Computed values

The reaction O-H* + ZrI4 → O-ZrI3* + HI (first ligand exchange) on (-111) surface of monoclinic HfO2, hydroxylated with 2.3 terminal and 2.3 bridging OH per nm² (1.31 nm² supercell) was studied in r²SCAN+rVV10 (remark: not checked against measurements; includes a rearrangement of the surface; other bonds change too; that state lies past the path's highest saddle), where its reactant E_ad (negative for exothermic adsorption) equals -2.85 eV.
The band of the O-H stretch of hydrogen-bonded OH bonded to Si (the higher in wavenumber of 2 such; one mode per cell) at the reacting site after the step O-H* + Mo(NMe2)4 → O-Mo(NMe2)3* + HNMe2 on α-cristobalite SiO2(101) with 4.9 single silanols per nm² (1.6 nm² cell) was studied in DFT (PBEsol) (remark: such values missed their lab check in r2SCAN+rVV10; the product may have lower forms), where its harmonic frequency ω equals 3230 cm^-1.
N on O's site next to a vacancy of Al in θ-Al2O3 in C2/m (charge +1, spin 1/2, on the Al site with 4 O at a mean 1.77 Å and the O site with 3 Al at a mean 1.83 Å, about C1 symmetry, nucleus: Al with 6 O at 1.85 to 2.00 Å, part of the defect, 2.73 Å from the atom with the most spin) was studied in DD-PBE0 on HSE06 geometries (remark: the isotropic part lacks core polarization), where its isotropic ²⁷Al HFCC equals -0.41 MHz and its axial part b of the aluminum-27 hyperfine interaction (A∥ = A_iso + 2b) equals 0.76 MHz.
Within r²SCAN with HSE06 band edges, vanadium at the Al position in CuAu-I Ga0.5Al0.5As (chemically ordered alloy) (remark: such peaks were too low in GaN; this method missed its lab check on levels) is found to have an emission maximum assuming radiative hole capture by a center of charge -1 of 1.42 eV.
O diffusion along the coincidence interface of Mo(110) with two sheets of graphene (16:22 coincidence cell, 6.2° rotation, graphene strained -0.1% and -2.6%) was studied in rev-vdW-DF2 (remark: the same calculation in r2SCAN missed its lab check; an idealized interface), where its [-111] diffusion activation energy, migration plus any defect formation equals 1.72 eV and its [1-12] diffusion activation energy, migration plus any defect formation equals 1.72 eV.
A vacancy–Ge defect pair (VN–GeSi) in β-trisilicon tetranitride in P63/m (minimum-energy configuration at every charge state) was studied in DFT (r2SCAN) (remark: the supercell may bias an open shell's anisotropy; not checked against measurements), where its lowest eigenvalue of the elastic dipole tensor in charge state 0 (positive for lattice expansion) equals -5.7 eV, its intermediate eigenvalue of the elastic dipole tensor in charge state 0 (positive for lattice expansion) equals 2.0 eV and its elastic dipole tensor, max. principal value (q = 0, > 0 for expansion) equals 10.2 eV.
A N–Mg defect pair (NC–MgC) in diamond (carbon) (minimum-energy configuration at every charge state) was studied in hybrid DFT (HSE06), where its lowest eigenvalue of the elastic dipole tensor in charge state 0 (positive for lattice expansion) equals 23.2 eV, its intermediate eigenvalue of the elastic dipole tensor in charge state 0 (positive for lattice expansion) equals 31.3 eV and its elastic dipole tensor, max. principal value (q = 0, > 0 for expansion) equals 32.0 eV.
Within DFT (r2SCAN), an O atom (bonded to 2 Ga and 1 Zn; 3.00 Å from the defect) at an O vacancy (charge +2; the missing O was bonded to 2 In, 1 Ga and 1 Zn; nearest metals Zn at 2.0 Å, Ga at 2.5 Å, In at 2.6 Å, In at 2.7 Å and Ga at 2.8 Å) in a-InGaZnO (In:Ga:Zn = 2:1:2) (remark: such values missed their lab check; a learned potential made the glass) is found to have a NQCC C_Q for ¹⁷O of 5.44 MHz and an electric-field-gradient (EFG) asymmetry η of 0.29.
Within rev-vdW-DF2//r²SCAN+rVV10, PH3/Ge(110):H, with each top-layer Ge bonded to a single H (non-dissociative adsorption, θ = 0.74 nm⁻²) (remark: not checked against measurements) is found to have an E_ads (negative for stable adsorption) of -0.15 eV.
Within transition-state theory with Eckart tunneling on ωB97M-V//ωB97X-D3(BJ), the gas-phase protolysis SnH2(CH3)2 + H2 → SnH3(CH3) + CH4 (remark: this method missed its lab check on rates) is found to have a high-pressure-limit log₁₀(reaction efficiency per collision) at 100 °C of -40.1, a high-pressure-limit log₁₀(reaction efficiency per collision) at 200 °C of -33.3, a high-pressure-limit log₁₀(reaction efficiency per collision) at 300 °C of -28.2 and a high-pressure-limit log₁₀(reaction efficiency per collision) at 400 °C of -24.6.
Within HISS, Ge on La's site in hexagonal La2O3 in P-3m1 (net spin 0 μB at charge +1 and 1 μB at charge 0) (remark: one charge is never the lowest (negative U); the host also self-traps holes; such values missed their lab check) is found to have a vertical luminescence energy for valence-band hole capture, initial defect charge 0 of 2.57 eV.
zirconium oxide (ZrO2) in Pca21 (polar orthorhombic, axes b < c < a, uniaxial tension along [001], other stresses relaxed) was studied in DFT (PBEsol) (remark: not checked against measurements; the functionals may not fail in the same way), where its engineering strain corresponding to the ideal tensile strength equals 8.3 %.
Mg on B's site next to a vacancy of N in BN in F-43m (charge -1, spin 1/2, about Cs symmetry, nucleus: B with 4 N at 1.54 to 1.57 Å, 2.45 Å from the atom with the most spin, mean of 2 alike) was studied in PBEsol on HSE06 geometries, where its ¹¹B Fermi contact term A_iso equals 19.2 MHz, its A_dip(¹¹B) (A∥ = A_iso + 2A_dip) equals 1.97 MHz, its boron-11 quadrupole coupling constant (QCC) equals -0.20 MHz and its integrated spin magnetization in the atom's Voronoi volume equals 0.020 electrons.
the gas-phase protolysis of the aluminum complex Al(N(CH3)2)3 by N2H4 to give Al(N(CH3)2)2(NH2NH) + HN(CH3)2 was studied in ωB97X-D3(BJ), where its singlet TS entropy relative to isolated reactants (T = 298 K, p = 1 bar) equals -160.4 J/(mol K) and its zero-point energy correction to the activation enthalpy from separated reactants (singlet pathway) equals -5.7 kJ/mol.
An O atom (bonded to 1 C at 1.46 Å and 1 Si at 1.66 Å with an angle of 108°; 6.2 Å from the defect's centre; 1.0 Å into the amorphous SiO2 from the interface) at interstitial H (charge +1; 1.3 Å into the amorphous SiO2 from the interface) in a stack of SiO2 on (1-100) 4H-SiC was studied in hybrid DFT (HSE06) (remark: one small model of the interface), where its ground-state intrinsic atomic orbital charge q_IAO of O equals -0.65 e.
Al(CH3)2Cl(ads) → Al(CH3)Cl(ads) + CH3(ads) on the Al-terminated (110) surface of Al3Ta at a N(CH3)2 precoverage of 3.6 nm⁻² (surface cell area 1.4 nm²) was studied in harmonic transition-state theory on r²SCAN+rVV10//rev-vdW-DF2 (remark: the same calculation in rev-vdW-DF2 missed its lab check on clean surfaces' barriers; the layer rearranges into a higher form than its reference, and a lower one may exist; may be too fast, as any rise to the separated fragments isn't counted), where its decadic logarithm of the forward rate coefficient in s⁻¹ at 200 °C equals 6.2, its decadic logarithm of the forward rate coefficient in s⁻¹ at 300 °C equals 7.4, its decadic logarithm of the forward rate coefficient in s⁻¹ at 400 °C equals 8.3 and its log10 of the reactive uptake coefficient at 300 °C, excluding site blocking by the layer equals -4.3.